Simulation summary

* AgMg2InTe4 (I-42m): perturbation theory (r²SCAN) electronic permittivity, as AMSET was given it 6.7
* K₂CuTaSe₄ (Fddd): perturbation theory (r²SCAN) electronic permittivity, as AMSET was given it 4.5
* ordered Hg₀.₂₅Zn₀.₇₅Te (I4̄2m), temperature: 600, bands: hse06, carriers: electrons, doping: 19: perturbation theory (r²SCAN) electronic permittivity, as AMSET was given it 8.9
* Ba₃(BO₃)As (P6₃/mmc): perturbation theory (r²SCAN) electronic permittivity, as AMSET was given it 4.8
* ZnAl₂Se₂S₂ (C2): perturbation theory (r²SCAN) electronic permittivity, as AMSET was given it 5.2
* Na₃BP₂ (P2₁/c): perturbation theory (r²SCAN) electronic permittivity, as AMSET was given it 4.5
* SbSe2 (C2/m): perturbation theory (r²SCAN) electronic permittivity, as AMSET was given it 14.3
* spinel CdSc₂Se₄: perturbation theory (r²SCAN) electronic permittivity, as AMSET was given it 7.6
* BaZnO₂ (P3₁21): perturbation theory (r²SCAN) electronic permittivity, as AMSET was given it 3.9
* Cu₂CdSiTe₂Se₂ (C2), temperature: 600, bands: hse06, carriers: electrons, doping: 19: perturbation theory (r²SCAN) electronic permittivity, as AMSET was given it 9.7
* arsenopyrite-type FeAsTe: perturbation theory (r²SCAN) electronic permittivity, as AMSET was given it 21.1
* PtSnSe (P2₁3), temperature: 600, bands: hse06, carriers: holes, doping: 19: perturbation theory (r²SCAN) electronic permittivity, as AMSET was given it 21.7
* ordered MgSe₀.₂S₀.₈ (I4/mmm): perturbation theory (r²SCAN) electronic permittivity, as AMSET was given it 5.1
* InTe (P6₃/mmc): perturbation theory (r²SCAN) electronic permittivity, as AMSET was given it 8.3
* Sc2GeTe4 (C2/m), temperature: 600, bands: hse06, carriers: holes, doping: 19: perturbation theory (r²SCAN) electronic permittivity, as AMSET was given it 15.2
* HgGaAlSe4 (I-4): perturbation theory (r²SCAN) electronic permittivity, as AMSET was given it 7.1
* Sc2TiO5 (Cmcm), temperature: 900, bands: hse06, carriers: holes, doping: 19: perturbation theory (r²SCAN+U) electronic permittivity, as AMSET was given it 4.4
* 2H-CuScO2 (P63/mmc), temperature: 300, bands: hse06, carriers: holes, doping: 19: perturbation theory (r²SCAN) electronic permittivity, as AMSET was given it 5.5
* Be₂SnGeSb₄ (I4̄): perturbation theory (r²SCAN) electronic permittivity, as AMSET was given it 14.5
* Rb2SiAs2 (Ibam): perturbation theory (r²SCAN) electronic permittivity, as AMSET was given it 5.4
* Hg(OH)F (P2₁2₁2₁): perturbation theory (r²SCAN) electronic permittivity, as AMSET was given it 3.5
* ordered Mg₀.₇₅Hg₀.₂₅Te (P4̄3m): perturbation theory (r²SCAN) electronic permittivity, as AMSET was given it 6.3
* K₂GeSe₃ (P1̄): perturbation theory (r²SCAN) electronic permittivity, as AMSET was given it 4.2
* sulvanite Cu3NbSe4 (P-43m): perturbation theory (r²SCAN) electronic permittivity, as AMSET was given it 7.2
* defect chalcopyrite HgGa2Te4 (I-4): perturbation theory (r²SCAN) electronic permittivity, as AMSET was given it 10.0
* Si₃As₄ (P4̄3m): perturbation theory (r²SCAN) electronic permittivity, as AMSET was given it 13.5
* chalcopyrite CuInTe₂: perturbation theory (r²SCAN) electronic permittivity, as AMSET was given it 11.8
* Al2SbAs (I-42d): perturbation theory (r²SCAN) electronic permittivity, as AMSET was given it 9.4
* SrSc₂S₄ (Pnma): perturbation theory (r²SCAN) electronic permittivity, as AMSET was given it 6.5
* ilmenite-type CuVO3 (R-3): perturbation theory (r²SCAN+U) electronic permittivity, as AMSET was given it 11.8
* chalcopyrite BeGeP₂, temperature: 300, bands: hse06, carriers: holes, doping: 19: perturbation theory (r²SCAN) electronic permittivity, as AMSET was given it 9.6
* AgMg2InS4 (Cm): perturbation theory (r²SCAN) electronic permittivity, as AMSET was given it 5.0